First-principles data

formula & case & functional & remark & harmonic wavenumber (intensity-weighted mean) [cm-1] \\
\hline
OH-terminated α-cristobalite SiO2(101) with 4.9 single Si-OH groups per nm² & band of the Si-O stretch of OH bonded to Si (mixed with the bend of OH bonded to Si; motion of the slab's own bonds; the lower in wavenumber of 2 such; 2 modes per cell) at the reacting site after the step Hf-O-H* + HfCl4 → Hf-O-HfCl3* + HCl (earlier: HfCl4 binds at O-H and loses Cl as HCl, then H2O replaces the grafted group's Cl with OH, releasing HCl (three times)), cell area 1.6 nm² & r2SCAN+rVV10 & such values missed their lab check in r2SCAN+rVV10; the product may have lower forms & 905 \\